{"compound": "gas-phase reaction SnMe3(NHMe) → SnHMe3 + HN=CH2", "method": "r2SCAN-D4//PBE0-D3(BJ)", "remark": "not checked against measurements", "ΔrH(298 K) [kJ mol⁻¹]": 108.6}
{"compound": "the gas-phase reaction Nb(OMe)5 + H2O → Nb(OH)(OMe)4 + MeOH", "method": "CCSD(T)//PBE0-D3(BJ)", "remark": "not checked against measurements", "ΔrH(298 K) [kJ mol⁻¹]": 8.8}
{"compound": "protolysis reaction MoCl5(g) + (CH3)3CNH2(g) → Mo((CH3)3CNH)Cl4(g) + HCl(g)", "method": "PW6B95-D3(BJ)//ωB97X-D3(BJ)", "remark": "the same calculation in ωB97M-V missed its lab check on transition metals' reaction enthalpies", "reaction enthalpy ΔHr (298 K) [kJ mol⁻¹]": -32.5}
{"compound": "gas-phase reaction Ti(N(CH3)2)2Cl2 → Ti(N(CH3)2)Cl2 + N(CH3)2", "method": "r2SCAN+rVV10//PBE0-D3(BJ)", "remark": "not checked against measurements", "heat of reaction, ΔH, at 298 K [kJ mol⁻¹]": 313.1}